Q: What does r2SCAN give for BaCu4As2 (space group R-3m) (+1.6% biaxial strain in the (0001) plane, other dimensions held) (remark: doubtful)?
A: The strain energy is 5.479 meV/atom.

Task: estimate the r2SCAN+D4 result for triclinic C₆H₈I₄Hg₂N₂ (space group P-1).
Answer: calculated band-gap energy 2.5 eV

Task: estimate the HISS result for orthorhombic CoCu₃ (space group Cmcm) (+−+− spin arrangement).
Answer: electronic density of states near the Fermi level (within about 0.4 eV) 0.263 states/eV per atom and highest spin moment of any atom 1.919 Bohr magnetons

Q: What does r2SCAN give for Sc2HfNiCu2Al3 (space group Imm2)?
A: The average volume per atom is 16 Å³ per atom.

Q: What does PBEsol give for monoclinic KLiCdSe₂ (space group C2/m)?
A: The average volume per atom is 27 Å³ per atom.

Q: What does r2SCAN+SOC give for tetragonal Y₂CuZn₄Ga₃ (space group P-4m2)?
A: The electronic density of states near the Fermi level (within about 0.2 eV) is 0.308 states/eV per atom.

Q: What does HSE06 give for monoclinic CuAg₂Sn₄ (space group C2/m) (remark: without LO-TO splitting)?
A: The highest phonon wavenumber at q = 0 (without LO–TO splitting) is 168 1/cm.

Task: estimate the LDA+SOC result for Zr2WAl2 (space group P4/mbm).
Answer: average volume per atom 18 Å³ per atom

Task: estimate the PBEsol result for rhombohedral TiGaCl₆ (space group R-3).
Answer: ρ 3.185 g/cc, mean distance to the closest neighbouring atom 2.373 angstrom, unit cell dimension a 6.044 angstrom, unit-cell parameter c 16.33 angstrom and avg. NN distance at the Cl site (2 neighbors) 2.402 angstrom

Q: What does LDA give for tetragonal Fe₂PtAl₃ (space group P4/mmm) (-1% [100] uniaxial strain)?
A: The electronic density of states near the Fermi level (within about 0.2 eV) is 0.744 states/eV per atom, the spin polarization near EF is -35.22 % and the highest spin moment of any atom is 0.261 Bohr magnetons.

Task: estimate the r2SCAN+rVV10 result for orthorhombic CdPbO₂ (space group Pmm2) (at a pressure of 8 GPa).
Answer: effective mass of electrons 0.40 m₀

Q: What does LDA give for rhombohedral Cs₆BiSbS₆ (space group R3m)?
A: The effective mass of electrons is 0.59 m₀.

Task: estimate the HSE06 result for cubic DyHgPb (space group F-43m).
Answer: calculated band-gap energy 0.0 eV

Q: What does HSE06 give for titanite-type CaGe₂O₅ (space group C2/c) (at a pressure of 12 GPa)?
A: The calculated band-gap energy is 5.3 eV.

Q: What does AM05 give for orthorhombic TlPbIBr₂ (space group Cmc2₁) (remark: doubtful)?
A: The directionally averaged hole effective mass (harmonic mean) is 0.885 m₀.

Q: What does r2SCAN+D3(BJ) give for monoclinic ordered Al₀.₂₅In₀.₇₅Br₃ (space group C2) (+0.8% equibiaxial strain in (100))?
A: The strain energy is 0.585 meV/atom and the average in-plane normal stress (+ tensile, − compressive) is 0.438 GPa.